Calculated properties

According to r²SCAN, cubic GdRu2Sb (gadolinium ruthenium antimonide) (space group Fm-3m, No. 225) has a heat of formation of -0.39 eV/atom.

At the r²SCAN level, triclinic AlCrP2O2N4 (space group P-1, No. 2) (temperature: 300, grain: 20) shows a four-phonon scattering fraction for heat-carrying modes at room temperature from the Boltzmann transport equation with r2SCAN of 1.9 % and a Λ at κ_cum/κ_L = 0.5 (r2SCAN phonon BTE, 300 K) of 149.7 nm.

According to HSE06, rhombohedral C3F (space group R-3m, No. 166) has a computed minimum direct band gap of 5.86 eV.

According to r²SCAN, trigonal ordered Cd0.5Zn0.5Se (space group P3m1, No. 156) has a heat of formation of -0.78 eV/atom.